crystal & case & theory & remark & (+2/0) charge transition level above the a-Al₂O₃ VBM [eV] \\
\hline
complex of one oxygen vacancy and 2 hydrogen atoms near the a-Al₂O₃/a-SiO₂ interface & distance from interface 1 into the amorphous Al₂O₃: 2.6 Å & TASK & one site in one model; the passivant doesn't stay bonded at the defect; includes a wider rearrangement of the stack; the same calculation in HSE06 missed its lab check & 2.71 \\